Simulation summary

Q: What does RPBE give for a (11-20) slab of Hf-Ni-In-Ga compound HfNi₆InGa₆ (space group R-3m, #166) (remark: relaxed again to a volume 8% larger than its try's)?
A: The carbon adsorption energy calculated with the RPBE functional is 2.51 eV.

Task: estimate the RPBE result for a (111) slab of Ru-Be compound RuBe₅ (space group F-43m, #216).
Answer: carbon adsorption energy calculated with the RPBE functional 1.82 eV

Q: What does RPBE give for a (001) slab of SrMnGe (strontium manganese germanide) (space group P4/nmm, #129)?
A: The carbon adsorption energy calculated with the RPBE functional is 3.93 eV.

Q: What does RPBE give for the Nb₂Ni₅Si₃P₃S₂(0001) surface (space group P3m1, #156) (slab: large)?
A: The carbon adsorption energy calculated with the RPBE functional is 4.88 eV, the ΔE_CH₃* (RPBE) is 0.54 eV and the E_ads(C) − E_ads(CH₃) (RPBE) is 4.34 eV.

Task: estimate the RPBE result for orthorhombic PdSn (slab: large).
Answer: carbon adsorption energy calculated with the RPBE functional 4.14 eV, ΔE_CH₃* (RPBE) 0.70 eV and E_ads(C) − E_ads(CH₃) (RPBE) 3.45 eV

Q: What does RPBE give for the CsCl-type rhodium aluminide(110) surface?
A: The carbon adsorption energy calculated with the RPBE functional is 3.39 eV, the ΔE_CH₃* (RPBE) is 1.02 eV and the E_ads(C) − E_ads(CH₃) (RPBE) is 2.38 eV.

Task: estimate the RPBE result for a (10-11) slab of Mg-Ir-Cu compound Mg₂IrCu₃ (space group R-3m, #166).
Answer: carbon adsorption energy calculated with the RPBE functional 2.56 eV

Task: estimate the RPBE result for a (10-11) slab of LaMo₆Te₈ (lanthanum molybdenum telluride) (space group R-3, #148) (slab: large).
Answer: carbon adsorption energy calculated with the RPBE functional 2.51 eV